DFT results

B2 CsI by LAK → elastic constant C33 27.1 GPa, elastic constant C44 7.4 GPa, elastic constant C66 7.4 GPa [expt.: C44 6.2 GPa (single crystal, 293 K, ultrasonic)]
aragonite CaCO3 (Pnma), on the r2SCAN structure by r2SCAN with independent particles and HSE06's gap, at 589 nm → refractive index 1.68, birefringence 0.183 [expt.: refractive index 1.632 (aragonite, at 589 nm, mean over directions), size of the birefringence 0.155 (aragonite, at 589 nm, gamma minus alpha)]